{"compound": "NbWMo₂", "space_group": "Cmm2", "method": "PET-MAD-S 1.6 (machine-learned potential)", "incompressibility [GPa]": 179}
{"compound": "ordered Sc₀.₅Al₀.₅N", "space_group": "Pmn2₁", "method": "PBE", "incompressibility [GPa]": 127}